Simulation summary

## IrPt2Cu intermetallic (Pmmm, No. 47)
PBEsol results
DOS within ~0.2 eV of E_F: 1.109 states/eV per atom
mean magnitude of the group velocity on the Fermi surface: 2.848 10⁵ m/s
shear modulus (VRH average): 97.22 GPa
Young's modulus E in the Hill approximation: 261.2 GPa
Poisson's ratio ν_H in the Hill approximation: 0.344
isotropic aggregate V_P: 4.610 km s⁻¹